Calculations on 8H-ZnS (+4.5% uniaxial deformation along [0001], cell otherwise fixed) with PET-OMAD-S (machine-learned potential) yield an elastic strain energy of 16.30 meV per atom and a uniaxial normal stress (compression negative) of 5.886 GPa. Calculations on monoclinic Si₂CGe [Pm] (+2.4% uniaxial deformation along [001], cell otherwise fixed) with PET-OMat-S (machine-learned potential) yield an elastic strain energy of 5.962 meV per atom and a uniaxial normal stress (compression negative) of 4.939 GPa. Calculations on BaCaTi2O6 [P4/mmm] (-1.5% biaxial strain in the (001) plane) with rigid-ion Morse (force field) yield an elastic strain energy of 4.573 meV per atom and a mean in-plane stress σ_∥ (positive = tensile) of -4.137 GPa. Calculations on SnSi2O6 [C2] (-1.5% uniaxial strain along [100]) with rigid-ion Morse (force field) (remark: doubtful: it relaxed to a cell whose proportions differ from the given one's by over 8%) yield an elastic strain energy of 0.458 meV per atom and a uniaxial normal stress (compression negative) of -0.601 GPa. Calculations on alpha-Si₃N₄ (under biaxial strain of +2.4% in the (0001) plane) with WC (remark: doubtful: it includes the strain energy of another functional's geometry) yield an elastic strain energy of 8.097 meV per atom. Calculations on La2TaNbO8 [P2] (+1% uniaxial strain along [001], other dimensions held) with MACE-MPA-0+D3(BJ) (machine-learned potential) yield an elastic strain energy of 0.966 meV per atom and a uniaxial normal stress (compression negative) of 2.253 GPa. With PET-OMAD-S (machine-learned potential), we obtain for orthorhombic Nb₂O₅ [Cmmm] (+2% uniaxial deformation along [001], cell otherwise fixed) an elastic strain energy of 10.29 meV per atom and a uniaxial normal stress (compression negative) of 11.60 GPa. Calculations on MgZn3S4 [P3m1] (-3.6% uniaxial strain along [0001], other dimensions held) with PET-MAD-S 1.6 (machine-learned potential) yield an elastic strain energy of 11.12 meV per atom and a uniaxial normal stress (compression negative) of -4.902 GPa. With r2SCAN+D3(BJ), we obtain for Se [Pmma] (+1.5% biaxial strain in the (001) plane) (remark: doubtful) an elastic strain energy of 5.130 meV per atom. With MACE-MPA-0 (machine-learned potential), we obtain for a two-dimensional crystal of NbSe₂ (uniaxial strain of +0.5% in the sheet plane, transverse to the shortest primitive vector) an elastic strain energy of 0.185 meV per atom and a uniaxial stress as force per unit width (positive for tension) of 0.334 N/m. With PET-OMat-S (machine-learned potential), we obtain for hexagonal FeBC [P6₃mc] (under biaxial strain of -1% in the (11-20) plane) an elastic strain energy of 1.574 meV per atom and a mean in-plane stress σ_∥ (positive = tensile) of -2.537 GPa. Calculations on tetragonal ZnMgCl₄ [P-4m2] (ε_[110] = -1%, uniaxial) with DFT (LDA) yield an elastic strain energy of 0.069 meV per atom and a uniaxial normal stress (compression negative) of -0.097 GPa. Calculations on cubic WCaBa₂O₆ (under biaxial strain of -0.8% in the (001) plane) with PET-MAD-S 1.6 (machine-learned potential) yield an elastic strain energy of 1.753 meV per atom and a mean in-plane stress σ_∥ (positive = tensile) of -2.353 GPa. With PET-MAD-S 1.6 (machine-learned potential), we obtain for orthorhombic HfTaTi₂Si₄ [Pmmm] (under biaxial strain of -1% in the (001) plane) an elastic strain energy of 2.015 meV per atom and a mean in-plane stress σ_∥ (positive = tensile) of -2.086 GPa. With AM05, we obtain for trigonal MoW₂N₃ [P3m1] (under biaxial strain of -1% in the (0001) plane) (remark: doubtful) an elastic strain energy of 3.347 meV per atom. With DFT-PBEsol, we obtain for monoclinic SnGe₂Si₃N₈ [Pm] (under biaxial strain of -2.4% in the (001) plane) an elastic strain energy of 13.85 meV per atom and a mean in-plane stress σ_∥ (positive = tensile) of -7.756 GPa. With DFT-PBE, we obtain for monoclinic Nb₂YLaO₈ [C2] (-1.5% uniaxial deformation along [010], cell otherwise fixed) an elastic strain energy of 1.689 meV per atom and a uniaxial normal stress (compression negative) of -2.698 GPa. Calculations on tetragonal LaVO4 [I41/amd] (+2% biaxial strain in the (100) plane) with DFT-r2SCAN yield an elastic strain energy of 9.758 meV per atom and a mean in-plane stress σ_∥ (positive = tensile) of 5.155 GPa. With DFT-PBE, we obtain for SrPbTi2O6 [Pmm2] (+3.6% uniaxial strain along [010]) an elastic strain energy of 5.788 meV per atom. Calculations on cubic AlAgTa₆ [Pm-3] (under biaxial strain of -0.75% in the (001) plane) with EAM (force field) yield an elastic strain energy of 2.034 meV per atom and a mean in-plane stress σ_∥ (positive = tensile) of -2.345 GPa. With DFT-r2SCAN, we obtain for orthorhombic GaSc₄Y₃N₈ [Pmmm] (+2% uniaxial deformation along [100], cell otherwise fixed) an elastic strain energy of 5.530 meV per atom and a uniaxial normal stress (compression negative) of 7.014 GPa. With PET-OMat-S (machine-learned potential), we obtain for AgCrHfS4 [P2/m] (+1.6% uniaxial strain along [100]) an elastic strain energy of 1.502 meV per atom and a uniaxial normal stress (compression negative) of 1.450 GPa. Calculations on cubic GaN (under biaxial strain of -2.4% in the (001) plane) with GFN1-xTB (tight binding) yield an elastic strain energy of 7.139 meV per atom and a mean in-plane stress σ_∥ (positive = tensile) of -3.752 GPa. With DFT-PBEsol, we obtain for tetragonal GeSc₂Te₄ [I-4m2] (under biaxial strain of +2.4% in the (001) plane) an elastic strain energy of 13.61 meV per atom and a mean in-plane stress σ_∥ (positive = tensile) of 3.035 GPa.